## α-quartz SiO2 (P3221), carbon–vacancy defect pair (CSi–VSi), charge -3, spin 1/2, about C1 symmetry, nucleus: O with 2 Si at 1.59 to 1.64 Å, 4.84 Å from the atom with the most spin
hybrid DFT (HSE06) results
remark: HSE06, which gave the structure, may spread the hole too far
¹⁷O HFC principal value Aii (lowest in magnitude): -11.8 MHz
intermediate-magnitude principal value of the ¹⁷O hyperfine tensor: -11.9 MHz
largest-magnitude principal value of the ¹⁷O hyperfine tensor: -19.4 MHz
core-polarisation term of the isotropic ¹⁷O HFCC: 1.68 MHz

## the gas-phase oxygen transfer RhCl(PF3) + N2O → RhOCl(PF3) + N2
transition-state theory with Eckart tunneling on ωB97M-V//ωB97X-D3(BJ) results
remark: this method missed its lab check on rates
log10 of the per-collision reaction probability at 100 °C in the high-pressure limit: -14.8
log10 of the per-collision reaction probability at 200 °C in the high-pressure limit: -12.6
log10 of the per-collision reaction probability at 300 °C in the high-pressure limit: -11.1
log10 of the per-collision reaction probability at 400 °C in the high-pressure limit: -10.0

## silyl-transfer reaction BCl3 + Si2Cl6 → BCl2SiCl3 + SiCl4 in the gas phase
transition-state theory with Eckart tunneling on ωB97M-V//ωB97X-D3(BJ) results
remark: not checked against measurements
log10 of the per-collision reaction probability at 100 °C in the high-pressure limit: -39.5
log10 of the per-collision reaction probability at 200 °C in the high-pressure limit: -32.4
log10 of the per-collision reaction probability at 300 °C in the high-pressure limit: -27.7
log10 of the per-collision reaction probability at 400 °C in the high-pressure limit: -24.4

## Ta(OMe)5 adsorbed on hydroxylated α-Al2O3(0001), with 15.3 bridging OH per nm², non-dissociative adsorption, θ = 0.73 nm⁻²
rev-vdW-DF2//r2SCAN+rVV10 results
remark: not checked against measurements; counts from the monomer, though the vapour can be largely dimers
Ead (negative values indicate attraction to the surface): -1.61 eV

## 2H-MoTe2, phosphorus at an interstitial site (P_i)
hybrid DFT (HSE06) results
P–Mo nearest-neighbour bond length for charge +1: 2.29 Å
P–Mo nearest-neighbour bond length for charge 0: 2.30 Å

## gas-phase dissociative ionization e⁻ + SiMe(OMe)2 → Si(OMe)2⁺ + CH3 + 2 e⁻
B2GP-PLYP-D3(BJ)//ωB97X-D3(BJ) results
remark: not checked against measurements
0 K thermochemical limit for the reaction: 10.09 eV

## Al3Sc (Pm-3m), Nb on Sc's site at the coherent twin boundary on (111), a mirror twin
RPBE on rescaled r2SCAN geometries (VASP) results
remark: not checked against measurements; the reference site may not be converged
E_seg at the site nearest the fault plane, negative for binding: 0.084 eV
ΔE_seg (most favorable site near the fault, negative = segregation favored): 0.005 eV

## a-Ga-Zn-O (cation ratio Ga:Zn = 1:2), Zn atom (neighbours O at 1.92, 1.92 and 2.05 Å; H at 1.63 Å; nearest metal Zn at 2.60 Å; 1.63 Å from the defect) at an O vacancy holding one H (charge -1; as H on metal; the missing O was bonded to 4 Zn; nearest metals Zn at 1.6 Å, Zn at 1.8 Å, Zn at 1.9 Å, Zn at 2.1 Å and Zn at 2.9 Å)
HSE06 ΔSCF on r2SCAN geometries results
remark: not checked against measurements; a learned potential made the glass; it may ionize in a larger cell; metals trap two of the electrons, and in HSE06 such forms are almost never as stable as charge +1; without the cell's charged background, about 0.2 eV higher per unit of positive charge
EB(Zn 2p) − ⟨EB(Zn 2p, defect-free film)⟩: -0.17 eV

## amorphous In-Ga-Zn-O (In:Ga:Zn = 2:1:2), O atom (bonded to 2 In and 2 Zn; 2.79 Å from the defect) at an O vacancy (charge +2; the missing O was bonded to 1 Ga and 3 Zn; nearest metals Ga at 2.1 Å, Zn at 2.2 Å, Zn at 2.3 Å, Zn at 2.7 Å and Zn at 3.2 Å)
LAK on r2SCAN geometries results
remark: such values missed their lab check; a learned potential made the glass; includes a lasting rearrangement of the glass
electric quadrupole coupling constant C_Q of the O-17 nucleus: -1.13 MHz

## Zn/Nb co-doped rocksalt GaN with 4.17% Zn and 2.08% Nb on the cation sites, no applied stress, one SQS realization with cell contents Ga45Zn2NbN48
DFT (r2SCAN) results
remark: the same calculation in r2SCAN+rVV10 missed its lab check
energy relative to the wurtzite phase: 888.1 meV per formula unit

## amorphous InGaZnO4 with a low mass density of 4.75 g cm⁻³, In atom (neighbours O at 2.09, 2.10, 2.12 and 2.40 Å; nearest metal Ga at 3.17 Å; 2.31 Å from the defect) with the most spin in its sphere at an O vacancy (charge +1; the missing O was bonded to 3 In; nearest metals In at 2.2 Å, In at 2.3 Å, In at 3.0 Å, Zn at 3.2 Å and In at 3.7 Å)
LAK on r2SCAN geometries results
remark: a learned potential made the glass; this form is never the stable one in HSE06
s-channel spin population in the atom's projector augmented-wave sphere: 0.064 electrons
p-projected spin density integrated over the atomic PAW sphere: 0.031 electrons
nd↑ − nd↓ in the atom's PAW sphere: 0.006 electrons

## Ru at the Σ3 (111)[1-10] symmetric tilt grain boundary in fcc Cu, one solute atom per 0.66 nm²
DFT (PBEsol) results
remark: the same calculation in r2SCAN missed its lab check
lowest segregation energy, referenced to a substitutional site in bulk Cu (negative values favour segregation): 0.05 eV

## δ-Ni2Si(100) slab in which one Ni atom 3.8 Å below the Ni-terminated surface is replaced by Sb, b < a < c setting
r2SCAN+rVV10 on rescaled rev-vdW-DF2 geometries results
remark: the same calculation in rev-vdW-DF2 missed its lab check on pure metals; the clean slab may be magnetic; a host atom moved far off its site; metastable, as a structure with a displaced host atom lies lower
incorporation energy of Sb in place of Ni (Sb supplied by gaseous SbH3 minus 3/2 H2, removed atom added to the ferromagnetic Ni crystal): 1.98 eV

## gas-phase dissociative electron attachment e⁻ + AlH(vinyl) → Al(vinyl) + H⁻
CCSD(T)//ωB97X-D3(BJ) results
remark: not checked against measurements
0 K thermochemical limit for the reaction: 1.21 eV

## H3PO4-aided Si-O hydrolysis step in aqueous etching of Sn silicate (cluster model Si(OH)3-OSn(OH)3), with 3 extra explicit water molecules and 1 M etchant, via an associative route
PBE0-D3(BJ)/SMD//B3LYP-D4 results
remark: this method missed its lab check; the metal has fewer neighbors than in many solids, so may react far more easily than its film; the metal may hold too few waters; forms with a further bridge, which can be much lower, were left out
Gibbs free energy barrier at 25 °C (largest rise from the reactants or any preceding minimum): 66.3 kJ mol⁻¹
decadic logarithm of the Eyring–Polanyi rate per bond in s⁻¹ at 25 °C with etchant at 1 mol dm⁻³: 1.2

## gaseous MoOCl2
PBE0-D3(BJ) results
Mo–Cl distance, centre to ligand: 2.269 Å
Mo–O distance, centre to ligand: 1.641 Å
central-atom Mo partial charge, IAO scheme: 1.24 e
atoms-in-molecules (AIM) charge of the central Mo: 1.89 e

## amorphous In-Ga-Zn-O (In:Ga:Zn = 10:1:1), O atom (neighbours Zn at 2.02 Å (which has 5 O), In at 2.12 Å (5 O), In at 2.19 Å (6 O), In at 2.23 Å (6 O); 2.54 Å from the defect) at an O vacancy (charge 0; the missing O was bonded to 4 In; nearest metals In at 1.7 Å, In at 2.3 Å, In at 2.6 Å, In at 2.7 Å and Ga at 3.4 Å)
HSE06 ΔSCF on r2SCAN geometries results
remark: not checked against measurements; a learned potential made the glass; it may ionize in a larger cell
EB(O 1s) − ⟨EB(O 1s, defect-free film)⟩: -0.38 eV

## Si0.5Ge0.5(100)-(2×1) slab with every dimer atom bonded to a single H, etch step (*Si)2(*SiH)GeF + HF(g) → (*Si)2GeF2 + *SiH2 (HF breaking the Ge-Si dimer bond), site with one Ge atom initially bonded to one F (1.76 Å) and three Si (2.40, 2.41, 2.45 Å), 1.22 nm² surface cell
rev-vdW-DF2//r2SCAN+rVV10 results
remark: not checked against measurements; one random arrangement of the alloy
adsorption energy of the unreacted molecule (negative = exothermic): -0.42 eV
reaction energy relative to the separated reactants: -0.64 eV

## Br adsorbed on clean Ge(100)-p(2×2) with tilted dimers, 7.8 atoms/nm², reaction Br(g) → Br(surface), surface unit cell of 1.28 nm²
RPBE//r2SCAN+rVV10 results
remark: r2SCAN+rVV10 missed its lab check on metals; a rebuilt layer, which a real surface needn't reach
mean ΔE_rxn from zero up to this coverage: -2.27 eV

## cristobalite-like GeSe2 (I-42d), indium on the germanium site (InGe)
hybrid DFT (HSE06) results
remark: a lower state may be missing; a further charge may be stable; not checked against measurements
maximum stable charge state: 1 e
lower end of the stable charge-state range: -1 e

## SiO2/Si0.5Ge0.5(001) stack with the Si0.5Ge0.5 coherently strained to silicon, O atom (bonded to 2 Si at 1.61 Å with an angle of 144°; 5.7 Å into the amorphous SiO2 from the interface) in a stack
r2SCAN ΔSCF on HSE06 geometries results
remark: atoms' shifts narrowly missed their lab check; one small model of the interface; the alloy is an ordered stand-in
ΔBE(O 1s) vs. the amorphous SiO2 interior mean: 0.00 eV

## Co + Zn system (two neutral atoms in free space), b = 0 trajectory on the lowest electronic state found, as a function of relative translational energy
scalar-relativistic CCSD(T) results
remark: not checked against measurements
apsis of the collision at 1 eV: 1.985 Å
apsis of the collision at 3 eV: 1.761 Å
apsis of the collision at 10 eV: 1.495 Å
apsis of the collision at 100 eV: 0.978 Å
apsis of the collision at 300 eV: 0.755 Å

## an isolated pair of neutral Be and Br atoms, lowest electronic state found, relative to the separate atoms
scalar-relativistic CCSD(T) results
remark: not checked against measurements
pair potential V(r) at r = 0.1 Å: 9751.2 eV
pair potential V(r) at r = 0.125 Å: 6756.8 eV
pair potential V(r) at r = 0.15 Å: 4883.7 eV
pair potential V(r) at r = 0.2 Å: 2788.7 eV
pair potential V(r) at r = 0.25 Å: 1755.7 eV
pair potential V(r) at r = 0.3 Å: 1195.3 eV

## CH2 adsorbed on (100)-oriented, Co/Si-terminated CoSi after prior adsorption of 9.4 SiCl per nm², 1.17 nm² surface supercell
RPBE//rev-vdW-DF2 results
remark: the same calculation in rev-vdW-DF2 missed its lab check on clean surfaces; the layer rearranges into a higher form than its reference, and a lower one may exist
formation energy with CH4(g) and H2(g) as reference states: 2.10 eV
change in adsorption energy relative to the clean surface (positive = weaker binding): 0.88 eV